DFT results

## amorphous InGaZnO4 with a low mass density of 5.53 g cm⁻³, O atom (neighbours Ga at 1.82 Å (which has 4 O), Zn at 2.02 Å (5 O), In at 2.08 Å (5 O); 2.38 Å from the defect) at an O vacancy (charge +2; the missing O was bonded to 1 In and 2 Ga; nearest metals In at 2.3 Å, Ga at 2.5 Å, Zn at 2.9 Å, Ga at 3.1 Å and Ga at 3.5 Å)
HSE06 on r²SCAN geometries results
remark: such values missed their lab check; a learned potential made the glass
quadrupole coupling C_Q of ¹⁷O: 5.95 MHz
field-gradient asymmetry η: 0.47